First-principles data

Crystal & Space group & System & Functional & Remark & Intrinsic resistivity at 300 K [μΩ-cm] & lab value \\
\hline
Ti2TaNb3 & P3m1 & - & PBEsol & - & 58.3 & - \\
Y3PS2 & P-3m1 & - & PBEsol & - & 18.2 & - \\
BaCuGe3 & I4mm & - & r2SCAN & - & 15.1 & - \\
AgLaPt & P4/nmm & using the MgLaPt cell parameters & PBEsol & - & 17.6 & - \\
VW3N4 & Amm2 & on the lattice of TaW3N4 & PBEsol & - & 25.5 & - \\
TaZnPtNi & I-4m2 & - & PBEsol & - & 41.6 & - \\
La3ZnN & P4/mmm & - & r2SCAN & - & 70.2 & - \\
Nb4AuZnC2 & P-6m2 & - & PBEsol & - & 37.7 & - \\
tungsten & - & - & PBEsol & - & 5.1 & resistivity 5.49 μΩ cm (bulk) \\
RuPtCuAl3 & Amm2 & - & r2SCAN & - & 31.5 & - \\
ScHfAg4 & P4/mmm & - & r2SCAN & - & 34.6 & - \\
Cu6InAl & P-6m2 & - & PBEsol & - & 4.9 & - \\
Sc3S2 & R-3m & under uniaxial strain of +2.4% in the [0001] direction & PBEsol & - & 86.0 & - \\
LuCo2BGe & I4mm & on the lattice of LaCo2BGe & PBEsol & - & 31.3 & - \\
Rh2LiSi2 & P4/mbm & - & r2SCAN & doubtful & 24.3 & - \\
Ti4SeS & P-6m2 & - & PBEsol & doubtful & 91.4 & - \\